* Au2Ge2S5 (space group P-3m1): PET-OMat-S (machine-learned potential) formation energy 0.0 eV per atom
* Ge5Si (space group P3m1), at 1 GPa: DFT (PBEsol) volume 22 Å³ per atom
* ErS2 (space group No. 129): DFT (PBEsol) magnetic moment 0.9 μB per atom
* ordered MnS0.5Se0.5 (space group No. 166), biaxially strained by +1.5% in the (0001) plane: DFT (PBEsol) lowest optical phonon at the zone centre (negative if imaginary) 89.92 cm⁻¹